DFT results

## N adatom on Ru(0001) already carrying 9.8 CO species/nm², lateral cell area: 1.02 nm²
rev-vdW-DF2 results
closest N(ads)–Ru(surf) contact: 1.91 angstrom